## Sr3WO6 (tristrontium tungstate) [C2/c]
Boltzmann equation in r²SCAN+U results
mean width of the phonons, as a share of their frequency, in r2SCAN+U at 300 K: 8.3 %

## TiTaVO6 [I4_1md]
Boltzmann equation in r²SCAN+U results
mean width of the phonons, as a share of their frequency, in r2SCAN+U at 300 K: 4.0 %

## NaPb2Mg2V3O12 [I4_1/acd], temperature: 300
Boltzmann equation in r²SCAN+U results
mean width of the phonons, as a share of their frequency, in r2SCAN+U at 300 K: 4.7 %
share of the lattice thermal conductivity that is tunnelling between modes in r2SCAN+U at 300 K: 59 %